Computed values

Li3TaO4 (space group P2/c) was studied in r2SCAN+rVV10, where its density equals 6.00 g/cm³, its energy relative to competing phases equals -27 meV/atom and its cohesive energy (E_coh) equals 5.82 eV atom⁻¹.
Within RPBE harmonic vibrations, Ni3Pd/Ni(111) at +2% strain, 220 °C is found to have a stretching frequency ν(C–O) for top-site CO of 2030 cm⁻¹.
Within rev-vdW-DF2, TiSeS (space group P3m1) is found to have an E_f of -1.27 eV atom⁻¹.
a BaPdPb(010) slab (space group #62) was studied in DFT (r2SCAN), where its work function φ equals 2.95 eV.
cubic perovskite rubidium calcium hydride (element: H, temperature: 600, vacancies: 2) was studied in PET-MAD, by classical dynamics, where its Arrhenius barrier E_act for H diffusion at a vacancy fraction of 2% on H sites, by MD with a universal ML force field equals 0.22 eV.
a ZrRh3B(111) slab (space group #221) was studied in r2SCAN+rVV10, where its surface formation energy equals 2.59 J/m2.
Within DFT-PBEsol, Ga2AsSb with −2% applied strain is found to have an energy of formation from the binary constituents of 31.5 meV/atom.
The (02-21) surface of SrNi12B6 (space group R-3m) (no spin) was studied in DFT (r2SCAN), where its surface formation energy equals 2.05 J/m2.
Within VASP (PBE) and PyCCE, NV⁻ in 3C-SiC at (0, 0, +1)% strain, 0.8% ¹³C and 7% ²⁹Si is found to have an isotropic hyperfine coupling of ¹³C at C1 of 40.8 MHz, a nuclear memories per centre of 0.721, a free-induction decay time T2* of 2.07 µs and a T2^Hahn of 1.11 ms.
BP grown at 1100 °C (anion share 0.5) with Be at a doping level of 10^20.03 cm⁻³ was studied in VASP (PBEsol), where its log₁₀ of the valence-band hole concentration in cm⁻³ equals 20.03, its acceptor level above the valence band maximum equals 0.0710 eV, its log10 of the solubility limit in cm⁻³ equals 19.55 and its supersaturation (μ − μ_sat) equals 0.255 eV.
PbInF7 (space group #4) was studied in hybrid DFT (HSE06), where its calculated smallest direct band-gap energy Eg,dir equals 3.39 eV.
Within VASP (PBE), a 1.25-µm-thick AlGa3As3P layer doped at 1 × 10¹⁵ cm⁻³ is found to have a BV of 42.2 V, a log10 tunnel current at BV of -8.78 A/cm², a drift velocity of electrons at breakdown of 0.587 10⁷ cm/s and a field required for a hole-initiated impact ionization coefficient of 10⁴/cm of 0.348 MV/cm.
Within HSE06 defect energies with mass action, WSe2, doped with 10^19.6 cm⁻³ Nb, grown at 1100 °C with anion share 0.3 is found to have a log₁₀ of the valence-band hole concentration in cm⁻³ of 18.76, a log10 of the solubility limit in cm⁻³ of 21.03 and a supersaturation (μ − μ_sat) of -0.931 eV.
Within r2SCAN+rVV10, BaCd (space group #221) is found to have a V/N of 37.0 Å³ per atom.
Within DFT (r2SCAN), ScNiAs (space group #216) is found to have a net magnetic moment μ of 0.00 μ_B/atom.
The (010) surface plane of TlCl (thallium monochloride) (space group #63) was studied in r2SCAN+rVV10, where its semilocal electron affinity χ = E_vac − EC equals 2.83 eV and its ionization potential (semilocal DFT) equals 5.40 eV.
HfO2: monoclinic HfO2 with 1 Ti added, and 1 Hf and 1 O removed, structure 601279 was studied in DFT (r2SCAN), where its E − E_initial equals -0.20 eV.
Pt2SnSb (space group #51) was studied in DFT (r2SCAN), where its E_f equals -0.52 eV atom⁻¹.
Within a learned potential, on slabs that it relaxed and DFT didn't, wolframite-type ScNbO4 (space group P2/c) is found to have a weighted surface energy ⟨γ⟩ from the Wulff construction (slabs optimised with an ML potential, not with DFT) of 1.35 J/m2, a fractional contribution of the dominant facet family to the Wulff surface area, using MLFF-relaxed rather than DFT-relaxed slabs of 31 %, a flatness of the Wulff polyhedron based on surface slabs relaxed only with a machine-learned force field of 1.15, a Wulff shape elongation (MLIP-relaxed slabs, no DFT relaxation) of 1.2 and a Wulff shape sphericity (MLIP-relaxed slabs, no DFT relaxation) of 0.92.
Within DFT-PBE, the (110) surface of ScAg2In (space group Fm-3m) is found to have a work function φ of 4.15 eV.
Within DFT-PBE, CsPt2Ge2 (space group #69) is found to have an E_f of -0.47 eV atom⁻¹.
Within rev-vdW-DF2, LaTe3 (space group P21/m) is found to have a net magnetic moment μ of 0.00 μ_B/atom.
LuRu3C (space group Pm-3m) was studied in DFT (r2SCAN), where its net magnetic moment μ equals 0.00 μ_B/atom.
Within DFT (r2SCAN), Ni5Sb2 (space group #12) is found to have an E_f of -0.12 eV atom⁻¹. Experimentally, Ni5Sb2 (β') has a formation enthalpy of -153 kJ/mol, or -0.226 eV/atom.
The (11-1) surface of Sr2Ir2Al (space group C2/c) was studied in DFT-PBE, where its surface formation energy equals 0.74 J/m2.
AcPd2Al (space group #166) was studied in DFT (r2SCAN), where its net magnetic moment μ equals 0.00 μ_B/atom.
Within VASP (PBEsol), Co3Ta (AuCu3 prototype, tantalum richness 0) is found to have an average surface energy of 3.08 J/m2, a WF spread of 481 meV and a mean surface stress τ of 2.17 N/m.
Within r2SCAN+rVV10, a TiGe2N4(0001) slab (space group #164) is found to have a surface formation energy of 0.24 J/m2.
ThCuGeP (space group #129) was studied in DFT (r2SCAN), where its V/N equals 19.2 Å³ per atom.
In2TiO5 (indium titanate) (space group #62) was studied in r2SCANh, where its calculated bandgap equals 3.61 eV.
Within hybrid DFT (HSE06), Cd3I2 (space group #164) is found to have a calculated smallest direct band-gap energy Eg,dir of 1.27 eV.
HgTi(AsO4)2 (space group #12) was studied in r2SCAN+rVV10, where its electron density-of-states effective mass equals 3.43 m0, its electron effective mass in the lightest direction equals 0.94 m0, its largest principal value of the conduction-band effective mass tensor equals 41.64 m0, its energy of the next band above the CBM at the same k-point, relative to the CBM equals 0.54 eV, its hole density-of-states effective mass equals 2.72 m0 and its hole effective mass in the lightest direction equals 1.76 m0.